Calculated properties

Crystal, Symmetry, System, Theory, Result
W3TaS2Se6, "Pm, No. 6", "arsenic incorporated on the selenium sublattice (AsSe) (site 5 of 6), site fraction 1/12", optB88-vdW, density of states N(E) averaged over approximately EF ± 0.4 eV 0.422 states/eV per atom
NiPtCo2Fe6, "P4mm, No. 99", -, PBEsol, density of states N(E) averaged over approximately EF ± 0.4 eV 0.903 states/eV per atom; DOS spin polarization near EF -43.00 %; modulus of rigidity (Hill average) 86.81 GPa; polycrystalline Young's modulus (Hill) 229.2 GPa; elastic tensor component C11 301.3 GPa; elastic tensor component C12 146.1 GPa
Ti3HfGe2Si6, "C2, No. 5", "aluminum incorporated on the germanium sublattice (AlGe) (10-fold site), site fraction 1/6", r²SCAN+SOC, density of states N(E) averaged over approximately EF ± 0.4 eV 0.351 states/eV per atom
InCu6O8, "Fm-3m, No. 225", "lead incorporated on the indium sublattice (PbIn), site fraction 1/4", r²SCAN+rVV10, density of states N(E) averaged over approximately EF ± 0.4 eV 0.424 states/eV per atom
1T-hafnium ditelluride, -, "lanthanum incorporated on the hafnium sublattice (LaHf), site fraction 1/9", rev-vdW-DF2, density of states N(E) averaged over approximately EF ± 0.4 eV 0.258 states/eV per atom
In4Zn3La2Mg, "P-4m2, No. 115", "neutral indium-on-zinc antisite (InZn) (4-fold site), 30-atom host supercell", r²SCAN+D3(BJ)-ATM, density of states N(E) averaged over approximately EF ± 0.4 eV 0.301 states/eV per atom
Pt2Si, P-62m, "Ni substituting for Pt (11-fold site), 8.33% Ni", HSE06, density of states N(E) averaged over approximately EF ± 0.4 eV 0.150 states/eV per atom
Zn2Cu5Au, "Pbam, No. 55", "platinum incorporated on the gold sublattice (PtAu), site fraction 1/4", HISS, density of states N(E) averaged over approximately EF ± 0.4 eV 0.203 states/eV per atom